Computed values

gaseous CHF2CHF2, name: 1,1,2,2-tetrafluoroethane by G0W0@ωB97X-D3(BJ)//ωB97X-D3(BJ) (remark: not checked against measurements) → binding energy of occupied level 16 counted down from the HOMO, degenerate levels counted once 40.1 eV
gaseous Si(OMe)3(O2CH), name: (formato)trimethoxysilane by G0W0@ωB97X-D3(BJ)//ωB97X-D3(BJ) (remark: not checked against measurements) → binding energy of occupied level 16 counted down from the HOMO, degenerate levels counted once 21.4 eV, binding energy of occupied level 17 counted down from the HOMO, degenerate levels counted once 22.7 eV, binding energy of occupied level 18 counted down from the HOMO, degenerate levels counted once 23.2 eV, binding energy of occupied level 19 counted down from the HOMO, degenerate levels counted once 31.3 eV, binding energy of occupied level 20 counted down from the HOMO, degenerate levels counted once 32.2 eV, binding energy of occupied level 21 counted down from the HOMO, degenerate levels counted once 33.9 eV